## monoclinic Sr3In4Ga2 [#12]
r2SCAN+SOC results
density of states within about 0.2 eV of the Fermi level: 0.347 states/eV per atom

## YAu2In, (110)-oriented film, about 7 Å thick, with Hg for the outermost Au
r2SCAN results
remark: doubtful
density of states within about 0.2 eV of the Fermi level: 0.689 states/eV per atom

## orthorhombic ZrInSb2 [#38], (010) surface plane, 7.9 Å film
r2SCAN results
density of states within about 0.2 eV of the Fermi level: 0.401 states/eV per atom

## Cu7In6 [R-3m], (10-11) surface, 4.4 Å film
AM05 results
density of states within about 0.2 eV of the Fermi level: 0.474 states/eV per atom

## rhombohedral CoNi2Zn [#166], (11-20) surface plane, 7.5 Å film
r2SCAN results
density of states within about 0.2 eV of the Fermi level: 0.813 states/eV per atom
spin polarisation near the Fermi level: -64.76 %
largest spin moment on one atom: 2.093 μB

## PtAu3 [R-3m], (11-20) surface, 7.1 Å film
LDA results
remark: doubtful
density of states within about 0.2 eV of the Fermi level: 0.507 states/eV per atom

## tetragonal CaMgCu [#129], (100) surface plane, 16.9 Å film
r2SCAN results
density of states within about 0.2 eV of the Fermi level: 0.648 states/eV per atom

## ZrTiN2 [P-3m1], (10-10) surface, 9.0 Å film
r2SCAN results
density of states within about 0.2 eV of the Fermi level: 0.395 states/eV per atom

## β-tungsten diphosphide
PBEsol results
density of states within about 0.2 eV of the Fermi level: 0.182 states/eV per atom

## Sc3Pt2Ag3 [P-62m]
PBEsol results
density of states within about 0.2 eV of the Fermi level: 0.684 states/eV per atom
shear modulus (Hill average): 43.28 GPa
Young's modulus (Hill average): 114.9 GPa
elastic constant C11: 183.2 GPa
elastic constant C12: 95.11 GPa
elastic constant C13: 84.05 GPa

## AuBi, (110)-oriented film, about 10 Å thick, with Cu for the outermost Au
PBEsol results
remark: doubtful
density of states within about 0.2 eV of the Fermi level: 0.577 states/eV per atom

## tetragonal SrMg2PtGa [#107], (100) surface plane, 8.7 Å film
r2SCAN+SOC results
density of states within about 0.2 eV of the Fermi level: 0.531 states/eV per atom

## Cr3Co [Cmcm], (001) surface, 4.0 Å film
PBEsol results
remark: doubtful
density of states within about 0.2 eV of the Fermi level: 1.359 states/eV per atom
spin polarisation near the Fermi level: 32.03 %
largest spin moment on one atom: 1.347 μB

## rhombohedral Mg4Ag3Sn [#166]
HSE06 results
density of states within about 0.2 eV of the Fermi level: 0.251 states/eV per atom

## hexagonal Hf4C2SbAs [#187]
MVS results
density of states within about 0.2 eV of the Fermi level: 0.464 states/eV per atom

## tetragonal Fe8Zn [#139], (100) surface plane, 8.4 Å film
optPBE-vdW results
density of states within about 0.2 eV of the Fermi level: 1.110 states/eV per atom
spin polarisation near the Fermi level: -43.81 %
largest spin moment on one atom: 2.867 μB

## Ag3Al7, (110)-oriented film, about 12 Å thick ({551} on the underlying cubic axes), with In for the outermost Al
r2SCAN results
density of states within about 0.2 eV of the Fermi level: 0.361 states/eV per atom

## rhombohedral YScSe2 [#160], (11-20) surface plane, 9.6 Å film
r2SCAN results
density of states within about 0.2 eV of the Fermi level: 0.589 states/eV per atom

## AlB2-type BaGa2 [P6/mmm], (11-20) surface, 8.7 Å film
r2SCAN results
remark: doubtful
density of states within about 0.2 eV of the Fermi level: 0.591 states/eV per atom

## tetragonal PdCuSn [#139], (001) surface plane, 13.5 Å film
PBEsol results
remark: doubtful
density of states within about 0.2 eV of the Fermi level: 0.487 states/eV per atom

## trigonal Fr2BiF6 [#164], (10-11) surface plane, 7.6 Å film
PBEsol results
remark: doubtful: the average over energy may be far from the value at the Fermi level itself, and can even change the other way
density of states within about 0.2 eV of the Fermi level: 0.566 states/eV per atom

## trigonal MgRh3In2 [#164], (10-10) surface plane, 7.7 Å film
HSE03 results
density of states within about 0.2 eV of the Fermi level: 0.301 states/eV per atom

## cubic Sc2ZnGa [#225], (110) surface plane, 4.7 Å film
r2SCAN results
remark: doubtful
density of states within about 0.2 eV of the Fermi level: 1.039 states/eV per atom

## tetragonal Zr4PtGa [#97], (100) surface plane, 13.3 Å film
r2SCAN+SOC results
density of states within about 0.2 eV of the Fermi level: 1.038 states/eV per atom